Simulation summary

According to PBEsol on HSE06 geometries, a F–Cu defect pair (F<sub>O</sub>–Cu<sub>Zn</sub>) in wurtzite zinc oxide (P6<sub>3</sub>mc) (charge +1, spin 1/2, about Cs symmetry, nucleus: Zn with 4 O at 1.96 to 2.01 Å, 3.15 Å from the atom with the most spin, mean of 2 alike) has a C<sub>Q</sub>(⁶⁷Zn) of 8.68 MHz and a ∫(ρ↑ − ρ↓) dV over the atom's Voronoi cell of 0.010 electrons.